DFT results

With r2SCAN molecular dynamics, we obtain for the recoil ejection of CuCl from the surface of initially bare Cu(100), then modified (added Cl: 7.9 per nm²) (kick along the outward normal to the group CuCl as a whole with ligands that it shared with its neighbours, which has 8 Cu-Cu, 1 Cu-Cl and 3 Cl-Cu bonds to the surface and whose Cu lies 1.66 Å below the highest atom, 1.01 nm² cell at 0 K, one trajectory after a recoil of 6.533 eV) an atomic-sphere magnetic moment of the CuCl group at t = 129.41 fs of 0.00 Bohr magnetons, an atomic-sphere magnetic moment of the CuCl group at t = 154.88 fs of 0.00 Bohr magnetons, an atomic-sphere magnetic moment of the CuCl group at t = 179.69 fs of 0.00 Bohr magnetons, an atomic-sphere magnetic moment of the CuCl group at t = 212.71 fs of 0.00 Bohr magnetons and an atomic-sphere magnetic moment of the CuCl group at t = 257.17 fs of 0.00 Bohr magnetons.